At the transition-state theory on rev-vdW-DF2//r²SCAN+rVV10 level, the reaction O-H* + Ru(acac)2(CO)2 → O-Ru(acac)(CO)2* + Hacac (Ru(acac)2(CO)2 = bis(acetylacetonato)dicarbonylruthenium) on a-SiO2 slab with 4.1 surface OH per nm² (1.45 nm² supercell, gas pressure 10 Pa) (remark: this method missed its lab check on sticking probabilities; an approximate top, which may be no true saddle; crowded by its periodic images; one patch of a glass that a learned potential made; the saddle may be that of another motion; the slab has a lower form) shows a kB T² d ln k/dT for the reaction from the adsorbed state at 250 °C of 1.03 eV, a log10(k/s⁻¹) from the adsorbed state at 250 °C of 2.6, a log10(k_−1/s⁻¹) for the reverse step at 250 °C of 7.3 and a log10 of the gross forward rate per site in s⁻¹ at 250 °C, not corrected for the reverse reaction of -3.0.